Simulation summary

At the PBEsol on rescaled r2SCAN geometries level, one hydrogen atom introduced into the amorphous Ta50Si20N30 structure (mean over cells, without zero-point energy) (remark: not checked against measurements; for H in metallic glasses such barriers are mostly above the measured ones; a learned potential made the glass) shows an activation energy of permeation (per atom, from H2 gas) of 0.70 eV and an activation energy of diffusion of 1.03 eV.
At the PBEsol on rescaled r2SCAN geometries level, one carbon atom introduced into the amorphous TaC structure (in one cell, at the highest saddle of the easiest endless path, with nearby atoms Ta 2.03, Ta 2.04, Ta 2.05, C 2.06, Ta 2.15 Å away, without zero-point energy) (remark: not checked against measurements; exchange with the host's own atoms wasn't searched, and may be easier; for H in metallic glasses such barriers are mostly above the measured ones; a learned potential made the glass) shows an activation energy of permeation (per atom, from diamond) of 2.78 eV and an activation energy of diffusion of 2.89 eV.
According to RPBE on rescaled r2SCAN geometries, one sulfur atom introduced into the amorphous Ta2N structure (in one cell, at the highest saddle of the easiest endless path, with nearby atoms Ta 2.35, Ta 2.40, Ta 2.41, Ta 2.44, Ta 2.60, N 2.68, Ta 2.68 Å away, without zero-point energy) (remark: not checked against measurements; an unconverged hop may be higher; for H in metallic glasses such barriers are mostly above the measured ones; a learned potential made the glass) has an activation energy of permeation (per atom, from triplet S2 gas) of 1.06 eV.
At the PBEsol on rescaled r2SCAN geometries level, one sulfur atom introduced into the amorphous Ti37Al27C36 structure (in one cell, at the highest saddle of the easiest endless path, with nearby atoms Al 2.24, Al 2.25, Al 2.35, Ti 3.14, Ti 3.14, Ti 3.28 Å away, without zero-point energy) (remark: not checked against measurements; a cell of the glass isn't fully settled; the settled glass's own saddles weren't calculated, which makes the barrier unsure; for H in metallic glasses such barriers are mostly above the measured ones; a learned potential made the glass) shows an activation energy of permeation (per atom, from triplet S2 gas) of -0.57 eV.
According to r²SCAN, an extra C atom in amorphous W64B20N16 (in one cell, at the highest saddle of the easiest endless path, with nearby atoms B 1.68, W 2.02, W 2.08, W 2.22, W 2.35 Å away, without zero-point energy) (remark: not checked against measurements; for H in metallic glasses such barriers are mostly above the measured ones; a learned potential made the glass) has an activation energy of permeation (per atom, from diamond) of 2.60 eV.
At the r²SCAN level, an extra O atom in amorphous Ti60Ni40 (in one cell, at the highest saddle of the easiest endless path, with nearby atoms Ti 1.90, Ni 1.97, Ti 1.99, Ti 2.07 Å away, without zero-point energy) (remark: not checked against measurements; for H in metallic glasses such barriers are mostly above the measured ones; a learned potential made the glass) shows an activation energy of permeation (per atom, from triplet O2 gas) of -3.51 eV and an activation energy of diffusion of 2.41 eV.
According to RPBE on rescaled r2SCAN geometries, one chlorine atom introduced into the amorphous Ir45Ta55 structure (in one cell, at the highest saddle of the easiest endless path, with nearby atoms Ta 2.33, Ta 2.36, Ta 2.38, Ta 2.46, Ir 2.51 Å away, without zero-point energy) (remark: not checked against measurements; an unconverged hop may be higher; for H in metallic glasses such barriers are mostly above the measured ones; a learned potential made the glass) has an activation energy of permeation (per atom, from Cl2 gas) of 4.07 eV.
According to PBEsol on rescaled r2SCAN geometries, an extra O atom in amorphous Hf41Si11N48 (in one cell, at the highest saddle of the easiest endless path, with nearby atoms Si 1.90, Hf 2.02, Hf 2.15 Å away, without zero-point energy) (remark: not checked against measurements; the glass itself settled at a saddle, which makes this unsure; for H in metallic glasses such barriers are mostly above the measured ones; a learned potential made the glass) has an activation energy of permeation (per atom, from triplet O2 gas) of -2.36 eV.
At the RPBE on rescaled r2SCAN geometries level, one boron atom introduced into the amorphous W2N structure (in one cell, at the highest saddle of the easiest endless path, with nearby atoms W 1.99, W 2.09, W 2.16, W 2.21 Å away, without zero-point energy) (remark: not checked against measurements; for H in metallic glasses such barriers are mostly above the measured ones; a learned potential made the glass) shows an activation energy of permeation (per atom, from α-rhombohedral B) of 1.86 eV.
According to r²SCAN, one oxygen atom introduced into the amorphous Pd80Si20 structure (in one cell, at the highest saddle of the easiest endless path, with nearby atoms Si 1.73, Si 1.96, Pd 2.24, Pd 2.26, Pd 2.32 Å away, without zero-point energy) (remark: not checked against measurements; for H in metallic glasses such barriers are mostly above the measured ones; a learned potential made the glass) has an activation energy of permeation (per atom, from triplet O2 gas) of 0.40 eV and an activation energy of diffusion of 1.31 eV.
At the r²SCAN level, one carbon atom introduced into the amorphous WN structure (mean over cells, without zero-point energy) (remark: not checked against measurements; a lower path may have been missed; a cell of the glass isn't fully settled; the settled glass's own saddles weren't calculated, which makes the barrier unsure; an unconverged hop may be higher; for H in metallic glasses such barriers are mostly above the measured ones; a learned potential made the glass) shows an activation energy of permeation (per atom, from diamond) of 3.52 eV.
At the r²SCAN level, one carbon atom introduced into the amorphous Ru72B28 structure (mean over cells, without zero-point energy) (remark: not checked against measurements; for H in metallic glasses such barriers are mostly above the measured ones; a learned potential made the glass) shows an activation energy of permeation (per atom, from diamond) of 2.01 eV.
At the r²SCAN level, one fluorine atom introduced into the amorphous Al60Ti40 structure (in one cell, at the highest saddle of the easiest endless path, with nearby atoms Al 1.91, Al 1.99, Ti 2.09 Å away, without zero-point energy) (remark: not checked against measurements; for H in metallic glasses such barriers are mostly above the measured ones; a learned potential made the glass) shows an activation energy of permeation (per atom, from F2 gas) of -2.26 eV and an activation energy of diffusion of 1.58 eV.
At the r²SCAN level, one argon atom introduced into the amorphous TiSi structure (mean over cells, without zero-point energy) (remark: not checked against measurements; the chain of hops may not join up in DFT; for H in metallic glasses such barriers are mostly above the measured ones; a learned potential made the glass) shows an activation energy of permeation (per atom, from Ar gas) of 7.39 eV.
According to RPBE on rescaled r2SCAN geometries, one nitrogen atom introduced into the amorphous Ru70Ta30 structure (in one cell, at the highest saddle of the easiest endless path, with nearby atoms Ru 1.99, Ru 2.07, Ru 2.07, Ta 2.09, Ta 2.09, Ta 2.66 Å away, without zero-point energy) (remark: not checked against measurements; for H in metallic glasses such barriers are mostly above the measured ones; a learned potential made the glass) has an activation energy of permeation (per atom, from N2 gas) of 0.68 eV and an activation energy of diffusion of 1.62 eV.
At the RPBE on rescaled r2SCAN geometries level, one bromine atom introduced into the amorphous TaN structure (mean over cells, without zero-point energy) (remark: not checked against measurements; a saddle's energy may be too low, if the glass itself settled; a cell of the glass isn't fully settled; the settled glass's own saddles weren't calculated, which makes the barrier unsure; for H in metallic glasses such barriers are mostly above the measured ones; a learned potential made the glass) shows an activation energy of permeation (per atom, from Br2 gas) of 5.49 eV.